{"formula": "W substituting for Co at the Σ5 (310)[001] symmetric tilt grain boundary in fluorite CoSi2", "case": "one solute atom per 0.89 nm²", "xc": "r²SCAN", "remark": "not checked against measurements; a lower, rearranged form isn't counted; the solute relaxes over 1 Å off that site", "segregation energy from its most stable form, off the lattice sites beside an empty Co site, in bulk CoSi2 (negative if bound) (most stable site) [eV]": -2.17}